Calculations on Co interstitial in carbon-doped oxide (SiCOH) with CH3:Si = 2:3 (charge state +2, ground-state site in each structural model, averaged over models) with r2SCAN meta-GGA (remark: the glass is a bond-switching model) yield a Bader charge of Co of 1.41 e and a net spin moment of 3 μB.
With scalar-relativistic MP2, we obtain for the hydrogen–lanthanum neutral-atom pair in isolation (lowest state found, referenced to the free atoms) (remark: not checked against measurements) an interaction energy (1.4 Å apart) of 0.160 eV, an interaction energy (1.5 Å apart) of -0.978 eV and an interaction energy (1.6 Å apart) of -1.755 eV.